Calculated properties

[ωB97M-V without VV10//ωB97X-D3(BJ)] gaseous Sn(O2CH)2, name: bis(formato)tin (remark: not checked against measurements): average static electronic dipole polarizability = 10.8 Å3
[ωB97M-V without VV10//ωB97X-D3(BJ)] gaseous GeO, name: germanium monoxide (remark: not checked against measurements): average static electronic dipole polarizability = 4.58 Å3